First-principles data

Compound & System & Theory & Remark & Electrostatic potential of the top vacuum region relative to the bottom one [mV] \\
\hline
a bilayer of GaSe-type In2SSe (S-In-In-Se from the bottom) in AbbA BccB stacking & sites lettered from the bottom, anions in capitals & HSE06-D3(BJ) on r²SCAN+rVV10 geometries & not checked against measurements & 352.3 \\